DFT results

r²SCAN predicts that a platinum-on-zinc substitution (PtZn) in ZnO (q = 0, 2 unpaired electrons, Pt relaxed off-centre) (remark: rough, as an atom is too loosely held to be harmonic) has a Pt–O stretching force constant for the nearest O among the neighbors of Pt and of its initial site of 8.6 eV/Å², a Pt–O bond-stretching force constant k (2nd closest O among the neighbours of Pt and of its original site) of 8.0 eV/Å² and a longitudinal spring constant between platinum and its 3rd through 4th nearest oxygen atoms among the neighbors of its relaxed and initial positions of 4.4 eV/Å².